DFT results

a-In-Zn-O (cation ratio In:Zn = 1:5), O atom (neighbours Zn at 1.97 Å (which has 4 O), Zn at 2.05 Å (4 O), Zn at 2.07 Å (4 O), In at 2.18 Å (3 O); 2.74 Å from the defect) at an O vacancy with one H 2.7 Å away (charge 0; as H on metal; the missing O was bonded to 1 In and 2 Zn; the metals nearest to the vacant site are In at 1.7 Å, Zn at 2.2 Å, Zn at 2.5 Å, Zn at 2.6 Å and Zn at 3.1 Å)
functional: r2SCAN meta-GGA
remark: a learned potential made the glass; this form is never the stable one in HSE06
net s spin on the atom (in its PAW sphere): 0.003 electrons
net p spin on the atom (in its PAW sphere): 0.070 electrons

a-InGaZnO (In:Ga:Zn = 1:4:1), In atom (bonded to 5 O; 3.49 Å from the defect) at interstitial H (charge -1; as H on metal; nearest metals Zn at 1.7 Å, Zn at 1.7 Å, Ga at 2.6 Å, Ga at 3.1 Å and In at 3.3 Å)
functional: HSE06 on r2SCAN geometries
remark: such values missed their lab check, which had only other elements; a learned potential made the glass; usually not the lowest form at this charge
quadrupole coupling C_Q of ¹¹⁵In: 397 MHz